Calculated properties

PBEsol ΔSCF on r2SCAN geometries predicts that Si on Ga's site next to Zn on Ga's site in InGaZnO4 (space group P2/m) (Ga and Zn ordered in rows, charge 0, atom: O with 1 Si at 1.64 Å and 2 Zn at 2.03 to 2.13 Å, 1.6 Å from the defect) (remark: such values missed their lab check) has a ΔEB(O 1s) relative to the same site in the perfect lattice of 0.20 eV and an O 1s binding energy minus its site-averaged value in the defect-free lattice of 0.47 eV.